Calculated properties

According to PET-MAD-S 1.6 (machine-learned potential), a neutral Zr_i center in ZrTiSi2 [Pmn2_1] (supercell size: 32 atoms, reference: pure elements) has a formation energy of 4.24 eV. At the GGA-PBE level, a neutral Al_Sc center (site 3 of 3) in Sc3InAlN5 [R3m] (supercell size: 30 atoms, reference: pure elements) shows a formation energy of 2.07 eV. At the PET-OMat-S (machine-learned potential) level, a neutral Ga vacancy (site 1 of 3) in Ga3Al3P2As4 [P3m1] (36-atom cell, from the pure elements) shows a formation energy of 3.12 eV. According to MACE-MPA-0 (machine-learned potential), a neutral Va_O center in layered LiTiO2 (supercell size: 28 atoms, reference: pure elements) has a formation energy of 5.75 eV. According to PET-MAD-S 1.6 (machine-learned potential), a neutral Va_Al center (site 1 of 3) in D023 ZrAl3 [I4/mmm] (40-atom cell, Al-rich growth conditions) has a formation energy of 1.54 eV. According to GGA-PBEsol, a neutral Va_O center (site 2 of 2) in ScInGa2O6 [R3] (supercell size: 40 atoms, reference: pure elements) has a formation energy of 4.19 eV. According to GGA-PBEsol, a neutral Mg vacancy (6-fold site) in Mg2Ti3O8 [P63mc] (26-atom cell, from the pure elements) has a formation energy of 9.53 eV. According to SevenNet-l3i5 (machine-learned potential), a neutral F interstitial in Bi2GeO5 [Cmc21] (32-atom cell, from the pure elements) has a formation energy of -1.09 eV. According to r²SCAN, a neutral Va_Li center in Li2NiO2 [Immm] (supercell size: 45 atoms, reference: pure elements) has a formation energy of 2.79 eV. At the GGA-PBEsol level, a neutral Va_Li center in LiAg3O2 [Ibam] (supercell size: 24 atoms, reference: pure elements) shows a formation energy of 3.49 eV. At the LDA level, a neutral Sn-on-Ge antisite (next to 3 Si) in Sn2Si3C2Ge3 [Cm] (30-atom cell, from the pure elements) shows a formation energy of 0.84 eV. According to PBE+D3(BJ), a neutral Va_O center in HfO2 [P-3m1] (27-atom cell, O-rich growth conditions) has a formation energy of 6.99 eV.